Compound, Symmetry, System, Functional, Remark, Result
a bilayer of GaSe-type GaInS2 (S-Ga-In-S from the bottom) on SnSe2 in AbC BccB stacking, -, "sites lettered from the bottom, anions in capitals, strained to a common lattice", optB86b-vdW, not checked against measurements, E_VBM − E_vac (top side) -6.228 eV; conduction band edge with respect to the vacuum level above the slab -5.605 eV
the gas-phase protolysis SiH3OCH3 + H2 → SiH4 + CH3OH, -, -, transition-state theory with Eckart tunneling on ωB97M-V//ωB97X-D3(BJ), this method missed its lab check on rates, common logarithm of the high-pressure limiting rate coefficient in cm³ molecule⁻¹ s⁻¹ at 100 °C -41.4; common logarithm of the high-pressure limiting rate coefficient in cm³ molecule⁻¹ s⁻¹ at 200 °C -35.3; common logarithm of the high-pressure limiting rate coefficient in cm³ molecule⁻¹ s⁻¹ at 300 °C -31.2; common logarithm of the high-pressure limiting rate coefficient in cm³ molecule⁻¹ s⁻¹ at 400 °C -28.3
AlAs (aluminium arsenide), -, "Sn diffusing interstitially, path: the lowest for long-range travel, charge +2", hybrid DFT (HSE06), a rival form or path lies close; not checked against measurements, "ΔP_min, lowest principal value of the transition-state elastic dipole tensor less the orientational average of the ground-state one (P > 0 for expansion) -8.4 eV; intermediate principal value of the saddle-point elastic dipole tensor relative to the orientation-averaged ground state (positive = expansive) 0.1 eV; ΔP_max, largest principal elastic dipole of the transition state after subtracting the orientation-averaged ground-state dipole (positive for dilatation of the crystal) 8.2 eV"
N replacing O near the interface between an Al2O3 overlayer and Al0.25Ga0.75N(0001), -, "1.0 Å into the amorphous Al2O3 from interface 1, the Ga face, (0001), of Al0.25Ga0.75N against Al2O3, at a site bonded to 2 Al + 1 Ga, Fermi level at the VBM of Al0.25Ga0.75N, against N2 molecules and O2 molecules", DFT (r2SCAN), one site in one model; not checked against measurements, ΔH_f (q = 0) 4.67 eV; ΔH_f (q = -1) 6.54 eV
OH-terminated α-Al2O3(0001) with a bridging-OH coverage of 15.3 per nm², -, "reaction O-H* + (O)2ZrCl2* → (O)3ZrCl* + HCl (later ligand exchange; following O-H* + ZrCl4 → O-ZrCl3* + HCl and then O-H* + O-ZrCl3* → (O)2ZrCl2* + HCl; the grafted Zr is bonded to two O and one OH of the surface), 1.37 nm² supercell", RPBE//r²SCAN+rVV10, r2SCAN+rVV10 missed its lab check on barriers; a higher saddle may lie on the way; other bonds change too; the saddle covers only part of the step, "barrier height 1.11 eV; E_a,overall incl. desorption (largest energy increase from any state to a later one) 1.11 eV"
wurtzite GaN, P63mc, "S on N's site next to a vacancy of N, net spin 0 μB at charge +2 and 1 μB at charge +1", hybrid DFT (HSE06), the pair isn't bound at some charges; such values missed their lab check, "reorganisation energy λ for q = +2, starting at the q = +1 equilibrium geometry 0.76 eV; Huang–Rhys factor in charge state +2, starting from the geometry of charge state +1 29; 1D effective phonon energy ħΩ, charge +2, +2/+1 CCD 23 meV; reorganisation energy λ for q = +1, starting at the q = +2 equilibrium geometry 0.71 eV; Huang–Rhys factor in charge state +1, starting from the geometry of charge state +2 26; 1D effective phonon energy ħΩ, charge +1, +2/+1 CCD 23 meV"
"amorphous multicomponent oxide with In, Ga and Zn cations in a mole ratio of 10:1:1", -, "O atom (bonded to 4 In; 3.72 Å from the defect) at interstitial H (charge -1; as H on metal; nearest metals Ga at 1.6 Å, In at 2.9 Å, In at 3.1 Å, Zn at 3.2 Å and In at 3.3 Å)", DFT (r2SCAN), such values missed their lab check; a learned potential made the glass; the structure isn't a minimum in HSE06; usually not the lowest form at this charge, electric quadrupole coupling constant C_Q of the O-17 nucleus 2.51 MHz; electric-field-gradient (EFG) asymmetry η 0.68
gas-phase oxidative addition of SiH2Cl2 to CoH(PF3)3 to form CoH(SiH2Cl)Cl(PF3)3, -, -, ωB97X-D3(BJ), -, entropy change from separated reactants to the transition state on the singlet potential energy surface at 298 K and 1 bar -200.7 J/(mol K); zero-point energy correction to the activation enthalpy from separated reactants (singlet pathway) 5.7 kJ/mol
the aqueous cleavage of the Si-O bond of SiF3-OSiH3 (a cluster model of SiO2) by H3PO4, -, "1 further explicit water, etchant at 1 mol/L, associative path", ωB97M-V/SMD//B3LYP-D4, this method missed its lab check, "gas-phase electronic term ΔE‡_gas of the Gibbs energy of activation at 25 °C -6.8 kJ/mol; continuum solvation component of the Gibbs free energy barrier at 25 °C -4.9 kJ/mol; zero-point energy contribution to the Gibbs free energy of activation at 25 °C 7.8 kJ/mol; thermal enthalpy contribution to ΔG‡ at 25 °C -4.1 kJ/mol; ΔG‡ − ΔH‡ at 25 °C (entropic term, −TΔS‡) 62.5 kJ/mol"
amorphous In-Ga-O with In:Ga = 1:2, -, "O atom (bonded to 1 In and 2 Ga; 2.57 Å from the defect) at interstitial H (charge -1; as a hydroxyl; nearest metals Ga at 2.5 Å, In at 2.7 Å, Ga at 3.1 Å, In at 3.2 Å and Ga at 3.2 Å)", HSE06 on r²SCAN geometries, "such values missed their lab check; a learned potential made the glass; the structure isn't a minimum in HSE06; metals trap two of the electrons, and in HSE06 such forms are almost never as stable as charge +1; includes a lasting rearrangement of the glass", electric quadrupole coupling constant C_Q of the O-17 nucleus 5.39 MHz
amorphous In-Ga-Zn oxide (In:Ga:Zn = 2:1:2), -, "Zn atom (bonded to 4 O; 3.85 Å from the defect) at an O vacancy holding one H (charge +1; as H on metal; the missing O was bonded to 2 In and 1 Zn; nearest metals In at 2.0 Å, Zn at 2.1 Å, In at 2.1 Å, Zn at 2.9 Å and Ga at 3.6 Å)", DFT (r2SCAN), "not checked against measurements; a learned potential made the glass; without the cell's charged background, about 0.2 eV higher per unit of positive charge; with the core hole its sign may differ", initial-state Zn 1s binding energy relative to the average for zinc in the defect-free film 0.16 eV; change in the atom's initial-state Zn 1s binding energy on introducing the defect 0.10 eV
a free-standing (001) film of 6 cation layers cut from tetragonal (P42/nmc) HfO2, -, "indexed on a 3.6 × 3.6 × 5.2 Å cell, with 1 × (O replaced by 2 F) on each face per 25 Å² cell", r²SCAN+rVV10, "not checked against measurements; the film left that phase as it relaxed, and what it became depends on the search", "(d_1,2 − d_bulk)/d_bulk for cation planes numbered from the surface (mean over both sides of the slab) 3.1 %; (d_2,3 − d_bulk)/d_bulk for cation planes numbered from the surface (mean over both sides of the slab) 3.1 %; (d_3,4 − d_bulk)/d_bulk for cation planes numbered from the surface (mean over both sides of the slab) 3.1 %"
a single N adatom on Ir(100), -, -, r²SCAN+rVV10, -, "shortest adatom–Ir bond length at the global-minimum site 2.09 Å; perpendicular height over the clean surface's highest atom, in the most favorable site 0.93 Å; Bader charge at the most stable site -0.86 e; magnitude of the adatom's Hirshfeld magnetic moment (spin only) at the lowest-energy site 0.00 μB"
one nitrogen atom introduced into the amorphous W64B20N16 structure, -, "single supercell, highest saddle of the minimax percolating path, d(B) = 1.41 Å, d(W) = 2.02, 2.06 Å, ZPE-uncorrected", PBEsol on rescaled r²SCAN geometries, "not checked against measurements; exchange with the host's own atoms wasn't searched, and may be easier; for H in metallic glasses such barriers are mostly above the measured ones; a learned potential made the glass", activation energy Q_p for permeation from gaseous N2 on a per-atom basis 0.98 eV
Ir(111)/Si-terminated 3C-SiC(111) coincidence interface containing Ni, -, "substituting on the most compressed Ir site, one solute atom per 0.77 nm², matched at 4:3 surface cells, rotated by 30°, SiC strained by 1.9% and 1.9%", DFT (r2SCAN), "not checked against measurements; an idealized interface, with no sites tried inside the SiC", impurity segregation energy with respect to the substitutional position in bulk Ir (negative = attractive) -0.02 eV
out-diffusion of carbon at the Al-terminated (001) surface of θ-CuAl2, -, "carbon at 1.4 atoms per nm², moving from its lowest energy minimum at depths of 2.15 to 5 Å to its lowest at depths up to 2.15 Å", rev-vdW-DF2 + harmonic transition-state theory, not checked against measurements, log₁₀(k/s⁻¹) at 200 °C 7.2; log₁₀(k/s⁻¹) at 300 °C 8.2; log₁₀(k/s⁻¹) at 400 °C 9.0
"O/Mo(110) (2×1), 0.5 ML in threefold hollow sites", -, "band of the up-and-down vibration of H bonded to three Mo (mixed with the in-plane vibration of H bonded to three Mo; one mode per cell) at the reacting site after the step H2O → OH* + H* (H2O dissociates at a bond to H), 1.1 nm² surface cell", r²SCAN+rVV10, the product may have lower forms, proportion of the band due to the named motion 57 %
wet-etch cleavage of the Hf–O bond of Hf(OH)3–OTi(OH)3 (doped/mixed HfO2 cluster model) by HF(aq) with H3O⁺(aq), -, "1 M preassembled etchant plus 3 more explicit water molecules, initial binding of the incoming ligand at the metal, not the lowest channel identified", PBE0-D3(BJ)/SMD//B3LYP-D4, "this method missed its lab check; the metal has fewer neighbors than in many solids, so may react far more easily than its film; the metal may hold too few waters; ωB97M-V's barriers on metals are below measured ones; forms with a further bridge, which can be much lower, were left out", largest free energy barrier at 25 °C measured from the reactants or any preceding minimum 77.1 kJ/mol
single Ta impurity atom in fluorosilicate glass (FSG) (SiOF) with 7% F, -, E_F halfway between the valence and conduction band edges, HSE06 on r²SCAN geometries, not checked against measurements; the glass is a bond-switching model; no lower charge was tried, minimum-energy charge state q 1 e
Ta (elemental tantalum), "Im-3m, no. 229", La substitutional, RPBE on r²SCAN geometries, not checked against measurements, heat of solution of La from bulk lanthanum 2.38 eV
wet-etch step in which HF in water breaks the Si-Ge bond of the SiGe cluster model Si(GeH3)(OH)F-GeH3, -, "plus 3 explicit H2O, etchant conc. 1 M, proceeding associatively", r²SCAN-D4/SMD//B3LYP-D4, this method missed its lab check; the change with temperature is unreliable; ωB97M-V's barriers for Ge and SiGe are far above those from measured etch rates, "log₁₀(k_TST/s⁻¹) per bond (80 °C, [etchant] = 1 M) 3.2"
bare m-ZrO2(-111), -, "band of the rock of CH3 bonded to N (mixed with the antisymmetric N-C stretch of CH3 bonded to N; the 2nd highest in wavenumber of 3 such; 3 modes per cell) at the reacting site after the step SiMe3(NMe2) → SiMe3* + NMe2*, 1.3 nm² surface cell", DFT-PBEsol, "not checked against measurements; the product may have lower forms; rough, from few k-points", in-plane IR intensity per cell (x + y) 88 km/mol
"elimination of one N(CH3)2 ligand from surface-bound Al(N(CH3)2)2(ethylcyclopentadienyl), leaving Al(N(CH3)2)(ethylcyclopentadienyl)* and N(CH3)2* on the Al/Co-terminated (110) face of CoAl", -, -, RPBE//rev-vdW-DF2, "an adsorbate's ring lies on the surface, and has nearly left its metal", activation barrier relative to the adsorbed reactant 1.22 eV
BSG dielectric containing four boron atoms per 15 silicon atoms (represented by Si30B8O72), -, "reaction B-O + HCl → B-Cl + H-O of one molecule with one B-O bond, single representative site, bond length 1.36 Å, bond angle 143° at the leaving O, nearest neighbors 3 O for the attacked B and 1 B and 1 Si for the leaving O", PBE0-D3(BJ) on r²SCAN+rVV10 geometries, the same calculation in r2SCAN+rVV10 missed its lab check on reaction energies; the glass is a bond-switching model, overall reaction energy from the free gas molecule and guest-free glass to the product (negative if downhill) 0.68 eV